Calculated properties

Formula, Symmetry, Theory, Remark, Result
Al2PtRu, P4/mmm, LAK, -, average volume per atom 13.9 Å^3/atom
AgNa2PS4, I-4, HSE06 hybrid DFT, -, computed electronic band gap 2.88 eV
Mo2V, I4/mmm, SevenNet-0 (machine-learned potential), -, average volume per atom 15.0 Å^3/atom
SnAl4Co5, P4/mmm, DFT (PBEsol), without LO-TO splitting, ω_max(Γ) 415 cm-1